Computed values

compound, system, functional, remark, mean bond length of Ba [Å], shortest bond of Ba [Å], effective coordination number of Ba, largest displacement of Ba from its ideal site [Å], mean bond length of Nd [Å], shortest bond of Nd [Å]
perovskite BaTiO3 with 6 Nd for Ba and 6 Al for Ti in 8 formula units, "one quasi-random cell, stress-free, space group Ama2", r²SCAN+rVV10, not checked against measurements, 2.763, 2.608, 11.3, 0.04, 2.597, 2.441